Simulation summary

[AM05] tetragonal HfNi4S4 (I-42m): enthalpy of formation = -0.5 eV per atom
[HSE06] trigonal Co4Pd3Ni3 (P3m1) (remark: doubtful: it includes the strain energy of another functional's geometry): enthalpy of formation = -0.1 eV per atom